Computed values

formula; space group; method; result
C9H11IO3; P-1; r²SCAN+rVV10; "I 5p orbital occupancy per atom 5.0; normalized first moment of the occupied I 5p projected density of states about the VBM -1.01 eV"
Ba-Sr-Ca compound Ba10SrCa6; C2/m; DFT (r2SCAN); "Ba 5p orbital occupancy per atom 6.0; Ba 5p-band center vs. EF (occupied states) -14.61 eV"